First-principles data

Within HSE06 (partly with r2SCAN force constants) + T-matrix and Boltzmann transport, a Si$_\text{i}$ center in corundum-type Ga$_2$O$_3$ (+4 charge state, 1 × 10²⁰ defects per cm³, at 300 K within the relaxation time approximation, excluding scattering by free carriers) (remark: the same calculation in r2SCAN missed its lab check on dopants that give free carriers; the defect's scattering is probably a little low) is found to have a phonon frequency at 50% thermal conductivity accumulation of 2.2 THz and a phonon mean free path (MFP) at which cumulative κ reaches 50% of the total of 53 nm. A La$_\text{C}$ center in 4H-SiC (4H crystal, +3 charged defects at 1E20 cm^-3, La relaxes away from the C h-site, no scattering by free electrons or holes, at 300 K within the RTA) was studied in HSE06 (partly with r2SCAN force constants) + T-matrix and Boltzmann transport (remark: the same calculation in r2SCAN missed its lab check on dopants that give free carriers; the defect's scattering is probably a little low; from a small supercell, whose images affect the defect strongly), where its phonon frequency at 50% thermal conductivity accumulation equals 2.1 THz and its phonon mean free path (MFP) at which cumulative κ reaches 50% of the total equals 870 nm. Within PBEsol (partly with r2SCAN force constants) + T-matrix and Boltzmann transport, a Cu$_\text{i}$ center in zinc-blende AlSb (+1 charge state, 1 × 10²⁰ defects per cm³, at 300 K within the relaxation time approximation, excluding scattering by free carriers) (remark: the same calculation in r2SCAN missed its lab check on dopants that give free carriers; the defect's scattering is probably a little low; rough, as an atom is too loosely held to be harmonic) is found to have a phonon frequency at 50% thermal conductivity accumulation of 1.0 THz and a phonon mean free path (MFP) at which cumulative κ reaches 50% of the total of 600 nm. A P$_\text{i}$ center in beta-Si$_3$N$_4$ (q = +2, S = 1/2, n$_{def}$ = 1 × 10²⁰ cm⁻³, T = 300 K, RTA solution, no scattering by free electrons or holes) was studied in HSE06 (partly with r2SCAN force constants) + T-matrix and Boltzmann transport (remark: the same calculation in r2SCAN missed its lab check on dopants that give free carriers; the defect's scattering is probably a little low; leaves out scattering by the defect's spin or reorientation; this method makes the pure crystal's conductivity far too high), where its phonon frequency at 50% thermal conductivity accumulation equals 3.5 THz and its phonon mean free path (MFP) at which cumulative κ reaches 50% of the total equals 260 nm. Within r2SCAN + T-matrix and Boltzmann transport, a F$_\text{i}$ center in alpha-Al$_2$O$_3$ (+1 charge state, 1 × 10²⁰ defects per cm³, at 300 K within the relaxation time approximation, excluding scattering by free carriers) (remark: this method missed its lab check on dopants that give free carriers; the defect's scattering is probably a little low; may not be converged in the phonon mesh) is found to have a phonon frequency at 50% thermal conductivity accumulation of 4.5 THz and a phonon mean free path (MFP) at which cumulative κ reaches 50% of the total of 43 nm. Within PBEsol (partly with r2SCAN force constants) + T-matrix and Boltzmann transport, Mo on In's site in zinc-blende InAs (F-43m) (charge +1, 2 unpaired electrons, no free-carrier scattering, 1e20 defects/cm³, 300 K, relaxation-time approximation) (remark: the same calculation in r2SCAN missed its lab check on dopants that give free carriers; the defect's scattering is probably a little low; leaves out scattering by the defect's spin or reorientation; the host's gap nearly or wholly closes in this functional) is found to have a phonon frequency at 50% thermal conductivity accumulation of 0.92 THz and a phonon mean free path (MFP) at which cumulative κ reaches 50% of the total of 340 nm.